Computed values

HSE06 gives In5AlAs3Sb3 [Amm2] a mean density of states in a window of roughly ±0.4 eV centred on EF of 0.296 states/eV per atom.
SCAN+rVV10 gives ScPtAg [P4/nmm] a mean density of states in a window of roughly ±0.4 eV centred on EF of 0.488 states/eV per atom.